Simulation summary

- freestanding (111)-oriented monoclinic HfO₂ (P21/c) thin film with a thickness of 5 cation layers, after adsorption of 5 H₂O per 49 Å² on each of the two surfaces: r2SCAN+rVV10 (remark: the same calculation in HSE06 missed its lab check; some molecules are loosely bound and turn easily; sensitive to the arrangement of H; the k-mesh can miss a band edge) ionisation energy (from the bulk band edge, mean of both faces) 5.36 eV